Computed values

Cd3AsI2Cl (No. 6) by r2SCAN+rVV10 -> Vzz(As) -2.78 ×10²¹ V/m², As-site field-gradient asymmetry parameter 0.77, magnitude of CQ(As) 20.9 MHz, highest ν_NQR(As) 11.4 MHz, Vzz(Cl) -8.79 ×10²¹ V/m², Cl-site field-gradient asymmetry parameter 0.24
Ca3Cu4Al2 (No. 12) by r2SCAN -> Vzz(Al) 2.72 ×10²¹ V/m², Al-site field-gradient asymmetry parameter 0.27, magnitude of CQ(Al) 9.62 MHz, highest ν_NQR(Al) 2.85 MHz
Y2BiS (R-3m) by r2SCAN+rVV10 -> Vzz(S) -2.01 ×10²¹ V/m², S-site field-gradient asymmetry parameter 0.00, magnitude of CQ(S) 3.38 MHz, highest ν_NQR(S) 1.69 MHz
Zr6MoRh (I4/mmm) by r2SCAN -> Vzz(Mo) -2.91 ×10²¹ V/m², Mo-site field-gradient asymmetry parameter 0.00, magnitude of CQ(Mo) 1.55 MHz, highest ν_NQR(Mo) 0.464 MHz, Vzz(Rh) 4.77 ×10²¹ V/m², Rh-site field-gradient asymmetry parameter 0.00
LuBiCd2O6 (No. 148) by r2SCAN -> Vzz(Lu) 6.58 ×10²¹ V/m², Lu-site field-gradient asymmetry parameter 0.00, magnitude of CQ(Lu) 555 MHz, highest ν_NQR(Lu) 119 MHz, Vzz(Bi) -4.58 ×10²¹ V/m², Bi-site field-gradient asymmetry parameter 0.00
Sc2MgZrC (No. 123) by r2SCAN -> Vzz(C) -0.60 ×10²¹ V/m², C-site field-gradient asymmetry parameter 0.00
HgGeSe (No. 156) by r2SCAN+rVV10 -> Vzz(Ge) -7.15 ×10²¹ V/m², Ge-site field-gradient asymmetry parameter 0.00, magnitude of CQ(Ge) 33.9 MHz, highest ν_NQR(Ge) 5.65 MHz, Vzz(Se) -3.49 ×10²¹ V/m², Se-site field-gradient asymmetry parameter 0.00
CaIrInGa (No. 36) by r2SCAN -> Vzz(Ca) -3.34 ×10²¹ V/m², Ca-site field-gradient asymmetry parameter 0.93, magnitude of CQ(Ca) 3.29 MHz, highest ν_NQR(Ca) 0.641 MHz, Vzz(In) 9.88 ×10²¹ V/m², In-site field-gradient asymmetry parameter 0.11
KEuP3O9 (P-6c2) by r2SCAN -> Vzz(K) 0.99 ×10²¹ V/m², K-site field-gradient asymmetry parameter 0.00, magnitude of CQ(K) 1.45 MHz, highest ν_NQR(K) 0.724 MHz, Vzz(Eu) 0.44 ×10²¹ V/m², Eu-site field-gradient asymmetry parameter 0.00
TaPdGe (No. 62) by r2SCAN -> Vzz(Ta) -5.84 ×10²¹ V/m², Ta-site field-gradient asymmetry parameter 0.26, magnitude of CQ(Ta) 448 MHz, highest ν_NQR(Ta) 95.2 MHz, Vzz(Pd) -2.01 ×10²¹ V/m², Pd-site field-gradient asymmetry parameter 0.48
BiNbSe (No. 12) by r2SCAN -> Vzz(Bi) -66.2 ×10²¹ V/m², Bi-site field-gradient asymmetry parameter 0.49, magnitude of CQ(Bi) 676 MHz, highest ν_NQR(Bi) 110 MHz, Vzz(Nb) 2.61 ×10²¹ V/m², Nb-site field-gradient asymmetry parameter 0.04
LiCa2Pt4Ge3 (P-4m2) by r2SCAN -> Vzz(Li) 0.05 ×10²¹ V/m², Li-site field-gradient asymmetry parameter 0.00, magnitude of CQ(Li) 0.053 MHz, highest ν_NQR(Li) 0.027 MHz, Vzz(Ca) 1.13 ×10²¹ V/m², Ca-site field-gradient asymmetry parameter 0.73